DFT results

PBEsol on HSE06 geometries run on beta-Ga2O3 (space group C2/m), Ti on Ga's site next to a vacancy of Ga, charge +1, spin 1/2, on the Ga site with 4 O at a mean 1.84 Å and the Ga site with 4 O at a mean 1.84 Å, about C2 symmetry, nucleus: Ga with 4 O at 1.82 to 1.87 Å, 3.53 Å from the atom with the most spin, mean of 2 alike (remark: the ground state is unsure; may be spin-contaminated) finished: e²qQ/h for ⁶⁹Ga = -22.5 MHz, atomic spin population (Voronoi partitioning) = 0.002 electrons
r2SCAN on HSE06 geometries run on α-gallium(III) nitride, aluminum substituting for gallium neighboring manganese substituting for gallium, charge -1, spin 5/2, about C1 symmetry, nucleus: Ga with 4 N at 1.91 to 1.96 Å, 3.18 Å from the atom with the most spin finished: e²qQ/h for ⁶⁹Ga = -10.1 MHz, atomic spin population (Voronoi partitioning) = 0.008 electrons